First-principles data

Au4PbP10 (R3m); DFT-r2SCAN; energy above hull: 0.0 meV/atom; cohesive energy: 3.50 eV/atom; density: 7.01 g/cm³; formation energy with spin-orbit coupling: -0.143 eV/atom